Calculated properties

formula  symmetry  system  functional  theoretical smallest direct bandgap minus fundamental bandgap of an isolated layer [eV]  monolayer ionization potential [eV]  vacuum potential step across an isolated monolayer [eV]  theoretical band gap increase from bulk to freestanding monolayer [eV]  isolated-layer net areal moment density m/A [μB per nm²]
Pb2InTe2I  Cmcm, #63  orbitals: I In Pb Te  r2SCAN+rVV10  0.02  4.15  0.00  0.73  0
MgSiSeS2  Cmc21  -  rev-vdW-DF2  0.01  6.47  0.00  0.13  0